Simulation summary

According to r²SCAN-D4//ωB97X-D3(BJ), the gas-phase dissociative ionization e⁻ + HfCl4(NCMe) → HfCl3(NCMe)⁺ + Cl + 2 e⁻ (NCMe: acetonitrile) (remark: not checked against measurements) has a thermochemical threshold energy at 0 K of 10.53 eV.
According to ωB97M-V//ωB97X-D3(BJ), the gas-phase dissociative electron attachment e⁻ + TeHBr → TeH⁻ + Br (remark: not checked against measurements) has a thermochemical threshold energy at 0 K of -0.04 eV.
According to r²SCAN-D4//ωB97X-D3(BJ), the gas-phase dissociative electron attachment e⁻ + HfCpF → HfF⁻ + Cp (remark: not checked against measurements) has a thermochemical threshold energy at 0 K of 4.09 eV.
According to B2GP-PLYP-D3(BJ)//ωB97X-D3(BJ), loss of neutral SiH3 on electron ionization of gas-phase Zn(SiH3) to leave Zn⁺ and 2 free electrons (remark: not checked against measurements) has a thermochemical threshold energy at 0 K of 9.88 eV.
According to PBE0-D3(BJ)//ωB97X-D3(BJ), the gas-phase dissociative ionization e⁻ + BMe2(NEtMe) → BMe2⁺ + NEtMe + 2 e⁻ (remark: not checked against measurements) has a thermochemical threshold energy at 0 K of 11.13 eV.
According to ωB97M-V//ωB97X-D3(BJ), the loss of H⁻ from GeHF2Cl on gas-phase electron attachment to leave neutral GeF2Cl (remark: not checked against measurements) has a thermochemical threshold energy at 0 K of 2.70 eV.
At the CCSD(T)//ωB97X-D3(BJ) level, the gas-phase EI fragmentation pathway IO2 + e⁻ → IO + O⁺ + 2e⁻ (remark: not checked against measurements) shows a thermochemical threshold energy at 0 K of 16.03 eV.
According to B2GP-PLYP-D3(BJ)//ωB97X-D3(BJ), the gas-phase dissociative electron attachment e⁻ + Pt(OH)2 → Pt(OH) + OH⁻ (remark: not checked against measurements; a ground state's spin is unsure) has a thermochemical threshold energy at 0 K of 1.71 eV.